First-principles data

CsH2As (space group C2) by r²SCAN (remark: without LO-TO splitting) -> top optical phonon 2051 cm⁻¹
CuInGeS4 (space group No. 82), +3% biaxial strain in the (100) plane by r²SCAN (remark: without LO-TO splitting) -> top optical phonon 370 cm⁻¹
ordered BePbP1.5Sb0.5 (space group No. 5), on the lattice of Be2Sn2P3Sb by PET-OMat-S (machine-learned potential) (remark: without LO-TO splitting) -> top optical phonon 603 cm⁻¹
ordered In0.5Al0.5BN2 (space group No. 6) by GGA-PBEsol (remark: without LO-TO splitting) -> top optical phonon 1070 cm⁻¹
Cd5ZnS5Se (space group P3m1) by PET-MAD-S 1.6 (machine-learned potential) (remark: without LO-TO splitting) -> top optical phonon 319 cm⁻¹
ilmenite-type ZnSnO3 (space group R-3) by GGA-PBEsol (remark: without LO-TO splitting) -> top optical phonon 606 cm⁻¹
ordered Rb0.5Na0.5IO3 (space group No. 6) by SevenNet-l3i5 (machine-learned potential) (remark: without LO-TO splitting) -> top optical phonon 767 cm⁻¹
Pd2CuAl (space group No. 139) by PET-OMat-S (machine-learned potential) (remark: without LO-TO splitting) -> top optical phonon 265 cm⁻¹
Sr2CdO3 (space group No. 71) by r²SCAN (remark: without LO-TO splitting) -> top optical phonon 405 cm⁻¹
ordered In0.25Al0.75As0.25Sb0.75 (space group No. 160) by LDA (remark: without LO-TO splitting) -> top optical phonon 360 cm⁻¹
RbLi2VO4 (space group No. 121) by r²SCAN (remark: without LO-TO splitting) -> top optical phonon 830 cm⁻¹
MoPd3 (space group No. 166), +6.75% shear strain between [1-100] and [11-20] by SevenNet-l3i5 (machine-learned potential) (remark: without LO-TO splitting) -> top optical phonon 224 cm⁻¹
YScSe2O6F2 (space group No. 6) by GGA-PBEsol (remark: without LO-TO splitting) -> top optical phonon 852 cm⁻¹
InAl2N3 (space group No. 44) by GGA-PBEsol (remark: without LO-TO splitting) -> top optical phonon 714 cm⁻¹
ZrTa3C4 (space group I4/mmm) by GGA-PBEsol (remark: without LO-TO splitting) -> top optical phonon 656 cm⁻¹
MgZr2Si (space group No. 123) by SG4 (remark: without LO-TO splitting) -> top optical phonon 333 cm⁻¹